First-principles data

Pt1 Sb1 Se1 (P213, cubic)
functional: r²SCAN+rVV10
net spin moment: 0.0 μB per atom

F1 O2 W1 (C2/c, monoclinic)
functional: r²SCAN+U
net spin moment: 0.0 μB per atom

Al1 O3 Sb1 (R-3, rhombohedral)
functional: r²SCAN
net spin moment: 0.0 μB per atom

Ti2NbN4 (Cmmm)
functional: GGA-PBEsol
net spin moment: 0.0 μB per atom

BaW2O6 (C2/m)
functional: r²SCAN+U
remark: the magnetic order is undecided
net spin moment: 0.2 μB per atom

Ga1 Ge1 I3 Zn2 (Pmm2, orthorhombic)
functional: r²SCAN
net spin moment: 0.0 μB per atom

Bi1 Mn1 O4 Pb1 (P21/c, monoclinic)
functional: r²SCAN+U
net spin moment: 0.0 μB per atom

Hg1 In1 (Pm-3m, cubic)
functional: GGA-PBEsol
net spin moment: 0.0 μB per atom

Ba2 K3 N1 (P-3m1, trigonal)
functional: r²SCAN
net spin moment: 0.0 μB per atom

Br1 Cl4 Cu1 Te1 (C2, monoclinic)
functional: r²SCAN+U+rVV10
net spin moment: 0.0 μB per atom

Cd1 S1 Se2 Si1 (C2221, orthorhombic)
functional: r²SCAN
net spin moment: 0.0 μB per atom

B3 Be1 Mn1 (Cm, monoclinic)
functional: r²SCAN
net spin moment: 0.0 μB per atom